| Crystal | Symmetry | System | Theory | Remark | Result |
|---|---|---|---|---|---|
| adsorbate-free Mo (110) facet | - | surface Mo atom (bonded to 10 Mo, and to C and O of the adsorbate; level with the adsorbate-free surface's top heavy atom; one of 2 alike) beside intact adsorbed CoCp(CO)2, surface concentration Γ = 0.89 nm⁻² | r²SCAN ΔSCF on r²SCAN+rVV10 geometries | its lab check passed, but had no case like this | Mo 3d5/2 binding energy (referenced to the Fermi level, calibrated to one measured line) 227.92 eV; Mo 3d5/2 binding energy shift relative to the substrate peak 0.03 eV; initial-state part of BE(Mo 3d5/2) − BE(substrate Mo 3d5/2) 0.12 eV; screening component of the substrate-referenced molybdenum 3d5/2 binding-energy shift -0.09 eV |
| La-doped polar orthorhombic Hf₀.₅Zr₀.₅O₂ (Pca2₁) with La on 6.25% of cation sites and charge-compensating vacancies on 1.56% of O sites | - | stress-free, Hf₁₅Zr₁₅La₂O₆₃ SQS supercell, one configuration | r²SCAN+rVV10 | - | effective coordination number of oxygen 3.3; d_mean(O), bond length 2.141 Å |
| gas-phase oxidative addition of HCl to IrH(CO)₃ to form IrH₂Cl(CO)₃ | - | - | transition-state theory with Eckart tunneling on CCSD(T)//ωB97X-D3(BJ) | the same calculation in ωB97M-V missed its lab check on rates; may be far slower at low pressure; its basis overbinds saddles with such heavy atoms, so the barrier is probably too low | log₁₀ of the second-order rate constant (cm³ molecule⁻¹ s⁻¹) in the infinite-pressure limit at 100 °C -19.1; log₁₀ of the second-order rate constant (cm³ molecule⁻¹ s⁻¹) in the infinite-pressure limit at 200 °C -17.9; log₁₀ of the second-order rate constant (cm³ molecule⁻¹ s⁻¹) in the infinite-pressure limit at 300 °C -17.0; log₁₀ of the second-order rate constant (cm³ molecule⁻¹ s⁻¹) in the infinite-pressure limit at 400 °C -16.4 |
| single-layer PtSe₂ stacked on polar single-layer CuInP₂Se₆ | - | cells: √3×√3 on 1×1, rotation: 30°, strained to fit: polar layer, its dipole: away from PtSe₂, its contact side: without Cu | rev-vdW-DF2 | not checked against measurements | valence band maximum of PtSe₂ relative to that of the polar layer 0.297 eV; PtSe₂ VBM with respect to the vacuum level below the polar layer -5.283 eV |
| gaseous MoHCl3 | - | - | PW6B95-D3(BJ)//ωB97X-D3(BJ) | the singlet is spin-contaminated, so the true gap may be twice this | E(singlet) − E(triplet) 35.0 kJ mol⁻¹ |
| otherwise H-covered Si(110) | - | reaction SiHCl3(g) → SiHCl2* + Cl* (dissociative adsorption) at two bonded surface atoms (bare Si and bare Si), 1.25 nm² cell | RPBE//r²SCAN+rVV10 | not checked against measurements | binding energy before reaction (negative if bound) 0.22 eV; E_rxn (product vs. separated reactants) -1.28 eV |
| Zr2Au | I4/mmm | r2SCAN structure | LAK + Boltzmann transport with a constant mean free path | the same calculation in r2SCAN missed its lab check; the lattice has imaginary phonons at 295 K in one or more functionals | ordinary RH at 295 K (H ∥ a, low-field limit, negative if electron-like) 6.46 ×10⁻¹⁰ m³/C; low-field ordinary RH (295 K, H ∥ c) 1.48 ×10⁻¹⁰ m³/C; 295 K ordinary Hall coeff. (low field, avg. over directions, − for electrons, + for holes) 4.80 ×10⁻¹⁰ m³/C |
| bare (110) face of tungsten | - | reaction [C4H10O3P]H* + Ru(EtCp)2 → [C4H10O3P]Ru(EtCp)* + EtCpH (Ru(EtCp)2 = bis(ethylcyclopentadienyl)ruthenium) at a full inhibitor layer of butylphosphonic acid (bound by BuPO3H2 → PC4H10O3* + ½ H2; 5.4 per nm²), at a gas pressure of 10 Pa, in a 1.48 nm² simulation cell | transition-state theory on r²SCAN+rVV10 | not checked against measurements; from a constrained structure, not a true saddle; with estimated vibrations | log₁₀ of the Arrhenius prefactor for the surface reaction starting from the adsorbed state, in s⁻¹, at 250 °C 12.6; decadic logarithm of the rate coefficient in s⁻¹ for reaction out of the adsorbed state at 250 °C -54.2 |
| LiIrB | Fddd | structure optimized with r2SCAN, axes chosen so that c > b > a | r²SCAN + Boltzmann transport with a constant relaxation time | this method missed its lab check on Hall coefficients for a constant mean free path | ordinary RH at 295 K (H ∥ a, low-field limit, negative if electron-like) 16.7 ×10⁻¹⁰ m³/C; ordinary low-field Hall coefficient RH for B ∥ b at 295 K (negative for electrons) 11.7 ×10⁻¹⁰ m³/C; low-field ordinary RH (295 K, H ∥ c) -21.7 ×10⁻¹⁰ m³/C; 295 K ordinary Hall coeff. (low field, avg. over directions, − for electrons, + for holes) 2.24 ×10⁻¹⁰ m³/C |
| CNH₂* → NH₂* + C* on Al/Sc-terminated Al₃Sc(111) | - | - | optB88-vdW//rev-vdW-DF2 | the same calculation in rev-vdW-DF2 missed its lab check | barrier height from the adsorbed reactant to the transition state 1.17 eV |
| amorphous-state AlOF | - | reaction AlI* + F* + HI(g) → AlI2* + HF(g) at a top Al atom (originally bonded to 4 F and 2 O), surface: rebuilt, cell area: 1.39 nm² | RPBE//r²SCAN+rVV10 | not checked against measurements; a state may be metastable; one site of one small amorphous model | reaction energy of the ligand's uptake 0.99 eV |
| Na interstitial in a-Si₂N₂O | - | total charge +1, EF halfway between the band edges, sample mean over cells with the metal at each cell's lowest-energy site | HSE06 on r²SCAN geometries | not checked against measurements; a learned potential made the glass; the guest binds to a flaw of the glass in some cells | incorporation energy relative to an isolated Na atom -2.39 eV |
| IGZO | R3m | substitutional magnesium impurity at the indium site | HSE06 hybrid DFT | not checked against measurements | q_max (stable charge states) 1 e; lowest stable net charge -1 e |
| the gas-phase dissociative ionization e⁻ + SbBr2(NH2) → SbBr2 + NH2⁺ + 2 e⁻ | - | - | CCSD(T)//ωB97X-D3(BJ) | not checked against measurements | thermodynamic threshold energy at 0 K 13.94 eV |
| C on an interstitial site at the (101) twin boundary in C54-structured TiSi₂ | - | one impurity atom per 0.80 nm², a being the shortest cell edge and c the longest | DFT (PBEsol) | not checked against measurements | Rice-Wang strengthening energy per solute atom (positive = strengthening, negative = embrittling), solute in its most stable site on either fracture surface -1.26 eV |
| reaction Co(SiH₃)(CO)₃(g) + e⁻ → Co(CO)₃⁻(g) + SiH₃(g) | - | - | PBE0-D3(BJ)//ωB97X-D3(BJ) | not checked against measurements; the double hybrid and the other functionals disagree | thermodynamic threshold energy at 0 K 0.43 eV |